HSE06+D3 predicts that tetragonal Ca4ClF3At4 [I-42m] has an atomic volume of 28 Å3/atom. r2SCAN+rVV10 predicts that tetragonal InCd2AgS4 [I-42m] (pressurized to 3 GPa) has an atomic volume of 24 Å3/atom.